Computed values

With ωB97M(2)//PBE0-D3(BJ), we obtain for the gas-phase reaction [Sn(OH)4]2 → 2 Sn(OH)4 (remark: not checked against measurements) a ΔH$_{diss}$ at 298 K of 125.2 kJ/mol.
With CCSD(T)//PBE0-D3(BJ), we obtain for the gas-phase reaction [Cu(NH2)]2 → 2 Cu(NH2) (remark: not checked against measurements) a ΔH$_{diss}$ at 298 K of 257.6 kJ/mol.
Calculations on the gas-phase reaction [B(NHtBu)3]2 → 2 B(NHtBu)3 with r²SCAN-D4//PBE0-D3(BJ) (remark: not checked against measurements; a species has a lower, rearranged form; the dimer is a loose pair) yield a ΔH$_{diss}$ at 298 K of 29.2 kJ/mol.
Calculations on the gas-phase reaction [Be(NEtMe)2]2 → 2 Be(NEtMe)2 with PBE0-D3(BJ) (remark: not checked against measurements) yield a ΔH$_{diss}$ at 298 K of 224.9 kJ/mol and an entropy of reaction, ΔS$_{rxn}$ (T = 298 K, P = 1 bar) of 231 J/(mol K).
Calculations on the gas-phase reaction [GaEt]2 → 2 GaEt with ωB97M-V//PBE0-D3(BJ) yield a ΔH$_{diss}$ at 298 K of 31.4 kJ/mol, a G(products) − G(reactants) at 298 K and 1 bar of -15 kJ/mol, a G(products) − G(reactants) at 500 K and 1 bar of -50 kJ/mol and a G(products) − G(reactants) at 700 K and 1 bar of -86 kJ/mol.
Calculations on the gas-phase reaction [GaEt3]2 → 2 GaEt3 with PBE0-D3(BJ) (remark: the dimer is a loose pair) yield a ΔH$_{diss}$ at 298 K of 25.8 kJ/mol and an entropy of reaction, ΔS$_{rxn}$ (T = 298 K, P = 1 bar) of 193 J/(mol K).
Calculations on the gas-phase reaction Rh2Cl2(CO)4 → 2 RhCl(CO)2 with PBE0-D3(BJ) (remark: not checked against measurements) yield a heat of dissociation at 298 K of 234.2 kJ/mol and a ΔS$_{reaction}$ (T = 298 K, P = 1 bar) of 200 J/(mol K).
Calculations on the gas-phase reaction [V(NH2)4]2 → 2 V(NH2)4 with r²SCAN-D4//PBE0-D3(BJ) (remark: not checked against measurements; a ground state's spin is unsure) yield a ΔH$_{diss}$ at 298 K of 75.8 kJ/mol.